Simulation summary

1. Rh-on-Rh(111) thermal ALD with Rh(C2H4)2(acac) dosed first, O2 second and NH3 third, doses: 10 Pa for 2 s then 100 Pa for 10 s then 100 Pa for 10 s, with 5 s purges, acac: acetylacetonate: a mean-field microkinetic model on r2SCAN+rVV10//rev-vdW-DF2 (worse than guessing on published processes) (remark: this model missed its lab check; depends on steps whose barriers are unknown; the model has no sink for the precursor's carbon, so any that stays limits growth; no sign that the precursor is stable; the slab's lower magnetic state isn't used) highest temperature of the ALD window, scanned from 50 to 400 °C 400 °C